Computed values

We ran DFT (PBEsol) on the (100) ZrNiSi surface (Imm2) (5.9 Å slab) and found that its work function is 4.23 eV.

When a film, in (010) orientation, of AgCo2NiF8 (approximately 10 Å thick, indexed in the unit cell of the ordered structure) is calculated with DFT (PBEsol) (remark: not the ground state), the computed energy band gap is 0.00 eV.

When a neutral N interstitial in Ru5CoAl6 (P4/mmm) (24-atom cell) is calculated with r2SCAN meta-GGA, the largest atomic shift in the host crystal is 0.318 Å.

We ran PBEsol+DMFT on the (101) Fe2Ir3Zn surface (P4/mmm) (7.8 Å slab) and found that its largest long-lived d-shell local moment in the paramagnetic state is 2.543 μB and its maximum equal-time d-shell moment is 2.792 μB.

We ran DFT (PBEsol) on Sn5GeSi4 (Cm) and found that its computed widest DOS gap near the Fermi level EF is 0.265 eV and its computed HOMO-LUMO gap is 0.265 eV.

When Ti3Au4Al (I4/mmm) is calculated with DFT (PBEsol), the elastic modulus C13 is 144.3 GPa, the elastic modulus C33 is 179.5 GPa, the elastic modulus C44 is 73.65 GPa, the max. atomic spin moment ms is 0.694 μB, the polycrystalline Poisson's ratio ν (Hill average) is 0.380 and the polycrystalline P-wave velocity is 4.148 km s⁻¹.

We ran DFT (PBEsol) on the (010) NbMoAl6 surface (C2/m) (7.7 Å slab) and found that its DOS within ~0.2 eV of EF is 0.492 states/eV per atom and its max. atomic spin moment ms is 0.000 μB.

We ran r2SCAN meta-GGA on ferroelectric LiNbO3 (R3c) and found that its a is 5.138 Å and its lattice constant c is 13.88 Å. In experiments on LiNbO3 (R3c), a = 5.148, c = 13.863 Å (hexagonal axes).

We ran r²SCAN+D3(BJ)+SOC on a lithium atom occupying a tin lattice site (Li_Sn) in D019 Ti3Sn (P63/mmc) (1 of 6 replaced) and found that its substitution energy E_sub is 2.63 eV.

When the (010) FrAsH surface (C2/m) (5.7 Å slab) is calculated with DFT (PBEsol), the electron affinity (EA) is 1.12 eV.

When a gallium atom occupying a copper lattice site (Ga_Cu) in chalcopyrite CuAlTe2 (1 of 10 replaced) is calculated with r2SCAN meta-GGA, the a is 6.100 Å, the lattice constant c is 12.07 Å, the average bond length at the dopant site (4 nearest neighbors) is 2.958 Å and the change in cell volume per atom is 2.525 %.

When KMg2Cd2As3 (R-3m) is calculated with DFT (PBEsol), the lowest zone-centre optic mode frequency (negative when imaginary) is 43.59 cm⁻¹.